{"compound": "prereaction complex for gas-phase formation of RhHCl2(PF3)2 from RhCl(PF3)2 and HCl by oxidative addition (OA)", "system": "calculated as a singlet", "method": "ωB97M-V//ωB97X-D3(BJ)", "remark": "not checked against measurements", "enthalpy at 298 K relative to the separated reactants [kJ/mol]": -75.5}
{"compound": "intermediate complex in the ligand exchange ScBr3 + AlI3 → ScBr2I + AlBrI2 in the gas phase", "system": "S = 0, new bonds formed and old bonds not yet broken", "method": "r2SCAN-D4//ωB97X-D3(BJ)", "remark": "not checked against measurements", "enthalpy at 298 K relative to the separated reactants [kJ/mol]": -139.7}
{"compound": "the reactant complex of the gas-phase ligand exchange WOF4 + AlCl3 → WOClF3 + AlCl2F", "system": "singlet", "method": "r2SCAN-D4//ωB97X-D3(BJ)", "remark": "not checked against measurements", "enthalpy at 298 K relative to the separated reactants [kJ/mol]": -83.6}
{"compound": "reactant complex of the gas-phase reaction Al(CH3CH(CH3)O)(CH3)2 + cyclo[OSiH2OSiH2] → Al(OSiH2OSiH2CH3)(CH3CH(CH3)O)(CH3)", "system": "singlet; second reactant: a molecular model of a siloxane ring of two Si; surface modeled: silica", "method": "ωB97M-V//ωB97X-D3(BJ)", "remark": "not checked against measurements", "enthalpy at 298 K relative to the separated reactants [kJ/mol]": -79.8}
{"compound": "post-reaction complex of the gas-phase protolysis Rh(CH2CHCH2)3 + HCl → Rh(CH2CHCH2)2Cl + CH3CHCH2", "system": "calculated as a singlet", "method": "PBE0-D3(BJ)//ωB97X-D3(BJ)", "remark": "not checked against measurements", "enthalpy at 298 K relative to the separated reactants [kJ/mol]": -102.0}
{"compound": "intermediate complex in the ligand exchange B(CH3)3 + AlH3 → BH(CH3)2 + AlH2(CH3) in the gas phase", "system": "S = 0, new bonds formed and old bonds not yet broken", "method": "PW6B95-D3(BJ)//ωB97X-D3(BJ)", "remark": "not checked against measurements", "enthalpy at 298 K relative to the separated reactants [kJ/mol]": -77.8}
{"compound": "reactant complex of the gas-phase reaction MoO2Br2 + Si(OH)3(Si(OH)3) → Mo(OSi(OH)3)2Br2", "system": "singlet; second reactant: a molecular model of an oxygen vacancy, which is an Si-Si bond; surface modeled: silica", "method": "r2SCAN-D4//ωB97X-D3(BJ)", "remark": "not checked against measurements", "enthalpy at 298 K relative to the separated reactants [kJ/mol]": -45.9}
{"compound": "product adduct in the gas-phase ligand-exchange reaction of Zn(C2H5)2 with BH3 to give ZnH(C2H5) and BH2CH2CH3", "system": "calculated as a singlet", "method": "PW6B95-D3(BJ)//ωB97X-D3(BJ)", "remark": "not checked against measurements", "enthalpy at 298 K relative to the separated reactants [kJ/mol]": -159.6}
{"compound": "prereaction complex for MoOF4(g) + Si(NH2)4(g) → MoO(NH2)F3(g) + SiF(NH2)3(g)", "system": "singlet; second reactant: a molecular model of an amino group; surface modeled: silicon nitride", "method": "ωB97M-V//ωB97X-D3(BJ)", "remark": "not checked against measurements", "enthalpy at 298 K relative to the separated reactants [kJ/mol]": -99.0}
{"compound": "reactant complex of the gas-phase protolysis WOCl4 + (CH3)2NNH2 → WO(CH3N(CH3)NH)Cl3 + HCl", "system": "calculated as a singlet", "method": "r2SCAN-D4//ωB97X-D3(BJ)", "remark": "not checked against measurements", "enthalpy at 298 K relative to the separated reactants [kJ/mol]": -87.2}
{"compound": "the reactant complex of the gas-phase oxidative addition RhCp + CH4 → RhH(CH3)Cp", "system": "triplet", "method": "r2SCAN-D4//ωB97X-D3(BJ)", "remark": "not checked against measurements", "enthalpy at 298 K relative to the separated reactants [kJ/mol]": -56.8}
{"compound": "the product complex of the gas-phase ligand exchange SiH2Cl2 + AlI3 → SiH2ClI + AlClI2", "system": "singlet", "method": "r2SCAN-D4//ωB97X-D3(BJ)", "remark": "not checked against measurements", "enthalpy at 298 K relative to the separated reactants [kJ/mol]": -29.7}
{"compound": "the reactant complex of the gas-phase reaction HfI4 + Si(OH)(CH3)(OSiH3)2 → Hf(OSi(CH3)(OSiH3)2)I3 + HI", "system": "singlet; second reactant: a molecular model of a silanol beside a methyl; surface modeled: a low-k organosilicate", "method": "r2SCAN-D4//ωB97X-D3(BJ)", "remark": "not checked against measurements", "enthalpy at 298 K relative to the separated reactants [kJ/mol]": -63.8}
{"compound": "intermediate complex in the ligand exchange Nb(CH3)3Cl2 + AlH3 → NbH(CH3)3Cl + AlH2Cl in the gas phase", "system": "S = 0, new bonds formed and old bonds not yet broken", "method": "r2SCAN-D4//ωB97X-D3(BJ)", "remark": "not checked against measurements", "enthalpy at 298 K relative to the separated reactants [kJ/mol]": -104.9}
{"compound": "the reactant complex of the gas-phase reaction Si(OCH3)3(CH2CH2CH3) + SiH3OH → Si(OCH3)2(OSiH3)(CH2CH2CH3) + CH3OH", "system": "singlet; second reactant: a molecular model of a lone silanol, in its smallest model; surface modeled: silica", "method": "ωB97M-V//ωB97X-D3(BJ)", "remark": "not checked against measurements", "enthalpy at 298 K relative to the separated reactants [kJ/mol]": -33.3}
{"compound": "intermediate complex in the ligand exchange Co(CH2CHCH2)(CO)3 + AlCl3 → CoCl(CO)3 + Al(CH2CHCH2)Cl2 in the gas phase", "system": "S = 0, new bonds formed and old bonds not yet broken", "method": "r2SCAN-D4//ωB97X-D3(BJ)", "remark": "not checked against measurements", "enthalpy at 298 K relative to the separated reactants [kJ/mol]": -18.6}
{"compound": "product adduct in the gas-phase ligand-exchange reaction of AlH(CH3)2 with Al(C2H5)3 to give AlH(C2H5)(CH3) and Al(C2H5)2(CH3)", "system": "calculated as a singlet", "method": "r2SCAN-D4//ωB97X-D3(BJ)", "remark": "not checked against measurements", "enthalpy at 298 K relative to the separated reactants [kJ/mol]": -126.8}
{"compound": "the reactant complex of the gas-phase abstraction GaF3 + H → GaF2 + HF", "system": "doublet", "method": "PBE0-D3(BJ)//ωB97X-D3(BJ)", "remark": "not checked against measurements", "enthalpy at 298 K relative to the separated reactants [kJ/mol]": -11.4}
{"compound": "intermediate of the gas-phase oxidative addition Ru(dmbd)(CO)2 + CH4 → RuH(dmbd)(CH3)(CO)2", "system": "singlet, with both the old and the new bonds; dmbd: 2,3-dimethylbutadiene", "method": "ωB97M-V//ωB97X-D3(BJ)", "remark": "not checked against measurements", "enthalpy at 298 K relative to the separated reactants [kJ/mol]": -27.6}
{"compound": "product complex of the gas-phase protolysis Al(CH3CH(CH3)O)(CH3)2 + HI → Al(CH3)2I + CH3CH(CH3)OH", "system": "calculated as a singlet", "method": "ωB97M-V//ωB97X-D3(BJ)", "remark": "not checked against measurements", "enthalpy at 298 K relative to the separated reactants [kJ/mol]": -119.5}
{"compound": "Nb(CH3)3Cl···HCl complex in the exit channel of the gas-phase abstraction reaction between Nb(CH3)3Cl2 and atomic hydrogen", "system": "total electron spin 1/2", "method": "PBE0-D3(BJ)//ωB97X-D3(BJ)", "remark": "not checked against measurements", "enthalpy at 298 K relative to the separated reactants [kJ/mol]": -49.1}
{"compound": "intermediate of the gas-phase ligand exchange Ir(MeCp)(chd) + AlH3 → IrH(chd) + AlH2(MeCp)", "system": "singlet, with both the old and the new bonds; chd: 1,3-cyclohexadiene", "method": "r2SCAN-D4//ωB97X-D3(BJ)", "remark": "not checked against measurements", "enthalpy at 298 K relative to the separated reactants [kJ/mol]": -107.2}
{"compound": "prereaction complex for CH3CH2OH(g) + Si(OCH3)(OSiH3)3(g) → CH3OH(g) + Si(OSiH3)3(OCH2CH3)(g)", "system": "singlet; second reactant: a molecular model of a methoxy group; surface modeled: silica", "method": "PW6B95-D3(BJ)//ωB97X-D3(BJ)", "remark": "not checked against measurements", "enthalpy at 298 K relative to the separated reactants [kJ/mol]": -32.8}
{"compound": "reactant complex of the gas-phase reaction CH3C(O)OH + SiCl(OSiH3)3 → HCl + Si(OSiH3)3(OC(O)(CH3))", "system": "singlet; second reactant: a molecular model of a chloride; surface modeled: silica", "method": "ωB97M-V//ωB97X-D3(BJ)", "remark": "not checked against measurements", "enthalpy at 298 K relative to the separated reactants [kJ/mol]": -37.6}